Computed values

r2SCAN+rVV10 shifted to the HSE06 gap run on RbAgPtBr6 (space group P312) finished: refractive index perpendicular to the c axis at 589 nm = 2.39, refractive index nc at 589 nm = 2.12
r2SCAN+rVV10 shifted to the HSE06 gap run on Br3H2IPu2 (space group P3m1, No. 156) finished: refractive index perpendicular to the c axis at 589 nm = 2.16, refractive index nc at 589 nm = 2.07
r2SCAN+rVV10 shifted to the HSE06 gap run on C14H16NiO2P2Se4 (space group P-1, No. 2) finished: real part of the refractive index at 589 nm with the electric field 30° off the a axis = 1.91, refractive index n for 589 nm light polarised at 27° to the c axis = 1.94, principal refractive index at 589 nm (56° from b) = 2.09
r2SCAN+rVV10 shifted to the HSE06 gap run on Br6Rb2SnZn (space group R-3, No. 148) finished: refractive index perpendicular to the c axis at 589 nm = 2.29, refractive index nc at 589 nm = 2.24